Within r²SCAN+U, CrP₂O₇ (P2₁) is found to have a bulk modulus of 70 GPa.
Within r²SCAN+rVV10, Ruddlesden–Popper Zr₂Ba₃O₇ is found to have a bulk modulus of 135 GPa.